Crystal, Case, Theory, Remark, Step in electrostatic potential with 3×10¹³ excess electrons per cm² [mV]
AbA–BcB stacking of bilayer WSSe with its S-W-Se sheets in S-to-S contact, "anions in capital letters, lowest plane first, gate-doped equally from both sides, carrier distribution at 300 K, atoms not allowed to move, steps give the vacuum over the slab relative to that under it, both extrapolated to the plane equidistant from the topmost and bottommost atoms", r2SCAN+rVV10, this method missed its lab check, -15.9
α-In2Se3-type In2S3 bilayer with AbBcA BaCcB stacking and the fourfold-coordinated cations of both layers away from the interface, "anions in capital letters, lowest plane first, gate-doped equally from both sides, carrier distribution at 300 K, atoms not allowed to move, steps give the vacuum over the slab relative to that under it, both extrapolated to the plane equidistant from the topmost and bottommost atoms", r2SCAN+rVV10, this method missed its lab check, 1.8
a 3-layer stack of WSe2 in AbA BcB AbA stacking, "sites lettered from the bottom, anions in capitals, doped by two symmetric gates, carriers at 300 K, atoms held fixed, steps are vacuum above minus below, each extrapolated to the plane midway between the outermost atoms", LDA, the same calculation in r2SCAN+rVV10 missed its lab check, 0.0
4-layer stack of H-MoTe2 in AbA BcB CaC AbA stacking, "anions in capital letters, lowest plane first, gate-doped equally from both sides, carrier distribution at 300 K, atoms not allowed to move, steps give the vacuum over the slab relative to that under it, both extrapolated to the plane equidistant from the topmost and bottommost atoms", rev-vdW-DF2, the same calculation in r2SCAN+rVV10 missed its lab check, -48.1
AbA–BcB stacking of bilayer MoSSe with its S-Mo-Se sheets in S-to-S contact, "anions in capital letters, lowest plane first, gate-doped equally from both sides, carrier distribution at 300 K, atoms not allowed to move, steps give the vacuum over the slab relative to that under it, both extrapolated to the plane equidistant from the topmost and bottommost atoms", rev-vdW-DF2 with spin-orbit coupling, the same calculation in r2SCAN+rVV10 missed its lab check, -27.9
"1L-MoSe2 on 1L-WSe2 (R-type, AbA CaC)", "sites lettered from the bottom, anions in capitals, strained to a common lattice, doped by two symmetric gates, carriers at 300 K, atoms held fixed, steps are vacuum above minus below, each extrapolated to the plane midway between the outermost atoms", LDA, the same calculation in r2SCAN+rVV10 missed its lab check, -69.9
2L HfSe2 with antiparallel AbC-AcB stacking order, "anions in capital letters, lowest plane first, gate-doped equally from both sides, carrier distribution at 300 K, atoms not allowed to move, steps give the vacuum over the slab relative to that under it, both extrapolated to the plane equidistant from the topmost and bottommost atoms", rev-vdW-DF2 with spin-orbit coupling, the same calculation in r2SCAN+rVV10 missed its lab check, 21.5